DFT results

- hafnium vanadium sulfide HfVS4 [P-3m1]: LDA formation energy -1.29 eV/atom
- USb [P63/mmc], started as wurtzite: MS0 formation energy 0.48 eV/atom [lab value: USb (Fm-3m): formation enthalpy -138.5 kJ/mol, or -0.7177 eV/atom (298.15 K, direct reaction calorimetry)]
- tungsten diselenide [P-6m2], under +3.6% shear between [11-20] and [1-100]: GFN1-xTB (tight binding) (remark: doubtful) electron effective mass 0.65 m_e
- nickel germanide [C2/m]: AM05 density of states within about 0.2 eV of the Fermi level 0.390 states/eV per atom
- Y3Lu3Ta2O14 [C2]: MACE-MPA-0 (machine-learned potential) bulk modulus 141 GPa
- NbFe2Co8 intermetallic [C2/m], under +1.8% shear between [010] and [100]: PBEsol magnetic moment 1.28 μB/atom
- Ta2NbW2Mo4 [C2/m]: PET-OMAD-S (machine-learned potential) lowest optical phonon at the zone centre (negative if imaginary) 112.1 cm⁻¹
- chloranil (C6Cl4O2): HSE06+D3 calculated smallest direct gap 2.628 eV
- Bi4Sb3Se [Pm]: PBEsol density 8.721 g/cm³, mean distance to the nearest neighbour 3.024 Å, lattice constant a 7.574 Å, lattice constant b 4.528 Å, lattice constant c 7.602 Å, β of the conventional cell 110.8 °
- RhCo2Cu2Al5 intermetallic [C2/m]: r2SCAN volume 13.3 Å³/atom
- VSCl [C2/m], -1.6% uniaxial strain along [010]: r2SCAN+D3(BJ) energy relative to the unstrained cell 2.715 meV/atom, uniaxial stress, positive in tension -2.620 GPa
- iridium gallium oxide IrGa2O6 [Pnnm]: r2SCAN lattice constant a 4.501 Å, lattice constant b 5.165 Å, lattice constant c 8.357 Å, density 7.311 g/cm³, mean distance to the nearest neighbour 1.933 Å
- Pt6Zn3Al2Ga intermetallic [Cmmm]: PET-OMat-S (machine-learned potential) volume 14.7 Å³/atom
- ordered Ag2CdSiSe0.5S0.5Te3 [P1]: PBEsol calculated smallest direct gap 0.219 eV
- γ''-Ni3Nb [I4/mmm], +2% strain applied along the [001] axis: mTASK calculated band gap 0.00 eV
- Ge2MnTe4 [R-3m], biaxial ε∥ = +1.5%, (0001) plane: r2SCAN+rVV10 lattice constant a 4.057 Å, lattice constant c 40.86 Å, density 6.078 g/cm³, mean distance to the nearest neighbour 2.777 Å, shortest distance from Mn to its first shell of neighbours 2.785 Å, longest distance from Mn to its first shell of neighbours 2.785 Å
- SnPb3SeSTe2 [Pm], Pm-ordered, unlike-pair fraction 20%: PBEsol formation energy -0.41 eV/atom
- niobium tantalum carbide Nb4TaC4 [I4/m]: MACE-MPA-0 (machine-learned potential) formation energy -0.59 eV/atom
- KRb5Ag2Br4 [C2/m], -0.75% uniaxial strain along [100]: HSE06 calculated band gap 2.30 eV
- anatase TiO2 [I41/amd]: PBEsol formation energy -3.16 eV/atom [lab value: formation enthalpy -218.1 kcal/mol, or -3.153 eV/atom (anatase, 298 K)]
- A-site-ordered perovskite Cu3Cr4YO12: r2SCAN (remark: doubtful) magnetic moment 0.30 μB/atom
- Ba4Si3O10 [I4/mmm]: r2SCAN volume 12.1 Å³/atom
- Ni3CoInBi intermetallic [P-6m2]: PET-OMat-S (machine-learned potential) volume 14.6 Å³/atom
- AgAlSe2 [P-4m2]: TASK onset of strong absorption (10 per μm) 4.093 eV, reflectance at 589 nm 16.18 %, refractive index at 589 nm 2.346, extinction coefficient at 589 nm 0.000, refractive index at 193 nm 2.389, extinction coefficient at 193 nm 1.428 [lab value: AgAlSe2 (chalcopyrite, I-42d): refractive index 2.47]
- scandium titanium nitride ScTi5N6 [C2/m]: r2SCAN volume 9.8 Å³/atom
- iron monoaluminide [Pnma]: PBEsol formation energy -0.26 eV/atom [lab value: FeAl (B2, Pm-3m): formation enthalpy -50 kJ/mol]
- BaCaTi2O6 [Pmm2], +1.2% biaxial strain in the (100) plane: PBE0+SOC calculated smallest direct gap 4.936 eV
- TiTaRe4 intermetallic [F-43m], using the TiTaCr4 cell parameters: PBEsol density of states within about 0.2 eV of the Fermi level 0.870 states/eV per atom
- gadolinium ditelluride [P4/nmm], +2% strain applied along the [001] axis: PBEsol+SOC magnetic moment 2.28 μB/atom
- hafnium titanium iridium oxide Hf2TiIrO8 [C2/m], (001) biaxial strain, ε∥ = -4.5%, ε⊥ = 0: r2SCAN calculated band gap 0.00 eV
- Ge3NbO8 [Cmmm]: MGGAC density of states within about 0.4 eV of the Fermi level 0.150 states/eV per atom
- magnesium lead sulfide Mg3Pb5S8 [R3m]: r2SCAN volume 29.5 Å³/atom